Cs2 Ni1 Rh2 S4, (110) film, approximately 8 Å thick, indexed in the unit cell of the ordered structure by r2SCAN meta-GGA → calculated E_gap 0.00 eV
MnB4 (manganese tetraboride), (010) film, approximately 11 Å thick, with C on the outermost B sites by HSE06 hybrid DFT → calculated E_gap 0.00 eV
Mg2Zn3Te5 (space group I-4m2), (100) surface, 8.8 Å film by HSE06 hybrid DFT → calculated E_gap 2.82 eV
(010) H2 Rb2 Te1 surface (space group C2/c), thickness t = 11.8 Å by r2SCAN meta-GGA → calculated E_gap 2.80 eV
Al2GeSe (space group I-42d) by SOGGA → calculated E_gap 1.07 eV
Al12 Cr1, (001) film, approximately 8 Å thick, with Si on the outermost Al sites by HSEsol → calculated E_gap 0.00 eV
Al2 Ir2 La1, (100) film, ≈8-Å-thick layer with the outermost Al substituted by Ga, indices in the ordered crystal's lattice basis by HISS → calculated E_gap 0.00 eV
(11-20) Na1 S2 Zr1 surface (space group R-3m), thickness t = 3.6 Å by DFT (PBEsol) → calculated E_gap 0.00 eV
GaNbO4 (gallium niobate) (space group I4_1md), (110) surface plane, thickness t = 9.3 Å by HSEsol → calculated E_gap 4.09 eV
Mo4 Nb1 W1 (space group Cmm2) by HSE12s+SOC → calculated E_gap 0.00 eV
(100) Si2 Ti1 W1 surface (space group Pmn2_1), thickness t = 6.0 Å by DFT (PBEsol) → calculated E_gap 0.00 eV
Be1 Hg3 Te4 (space group I-42m) by LAK → calculated E_gap 0.43 eV